First-principles data

Tersoff (force field) gives Si₅Ge₇ in Cm, No. 8 an average volume per atom of 21.5 Å3/atom. DFT-LDA predicts that Ga₃AlN₂AsP in Cm, No. 8 (-1.5% (010) biaxial strain) has a longest center-to-vertex distance in the N coordination polyhedron of 2.041 Å and an out-of-plane strain normal to (010) of 1.073 %. Measurements on ZrO2 (tetragonal, P42/nmc) find a refractive index of 2.05 (film, visible region, approximate). Measurements on unstrained ZrO2 (tetragonal, P42/nmc) find an electronic permittivity of 4.9 (average over directions). GGA-PBE predicts that ZrO2 in P42/nmc (-3% biaxial strain in the (100) plane) has a ⟨ε_∞⟩ of 5.564 and a direction-averaged n(0) of 2.359. r²SCAN predicts that TiTaNb3Ru5 in Pm has an E_form of -0.44 eV per atom. GGA-PBEsol gives an isolated sheet of ZrS₃ a VBM depth below vacuum of 5.91 eV. GGA-PBEsol predicts that wurtzite CuCl in P6₃mc, No. 186 (-3% (0001) biaxial strain) has a lowest zone-center optical phonon frequency (negative if imaginary) of 36.88 cm^-1. GGA-PBEsol gives ScAl3O6 in R-3 (on the lattice of GaAl3O6) a G_H of 121.6 GPa, a polycrystalline Young's modulus (Hill) of 311.4 GPa, a C11 of 454.5 GPa, a C12 of 150.7 GPa and a C13 of 143.9 GPa. r²SCAN predicts that Pb₃Sn₂Se₂Te₃ in I4mm, No. 107 has a calculated lowest direct bandgap of 0.362 eV. GGA-PBE gives Zn2GeP2Br2 in C2 (on the lattice of Zn2GeP2I2) a nearest-neighbor distance averaged over all atoms of 2.361 Å and a ⟨d⟩ from the Br site to its 3 NNs of 2.911 Å. DFT-LDA predicts that CoPd2NiGe4 in Pm has a distance from cobalt to the closest atom in its first coordination shell of 2.360 Å and a longest center-to-vertex distance in the Co coordination polyhedron of 2.896 Å. GGA-PBEsol predicts that LiCoGa2 in Fm-3m has a crystallographic density D_x of 6.911 g/cc, a nearest-neighbor distance averaged over all atoms of 2.521 Å, a cell length a of 5.822 Å and a ⟨d⟩ from the Co site to its 8 NNs of 2.521 Å. rev-vdW-DF2 gives Sn3GeO4 in C2/m a cell length a of 24.17 Å, a unit-cell parameter b of 4.519 Å, a lattice constant c of 5.231 Å, a crystallographic density D_x of 5.845 g/cc, a nearest-neighbor distance averaged over all atoms of 2.078 Å and an angle between the a and c axes of the conventional cell of 101.4 degrees.